Simulation summary

According to DFT (r2SCAN), Sn replacing Pt (SnPt) in In7 Pt3 (space group Im-3m) (1/12 substitution) has a substitution energy E_sub of 2.58 eV. According to BEEF-vdW, In replacing Zn (InZn) in Cu3 Ni4 Zn1 (space group I4/mmm) (1/4 substitution) (remark: doubtful: it includes the strain energy of another functional's geometry) has a substitution energy E_sub of 0.13 eV.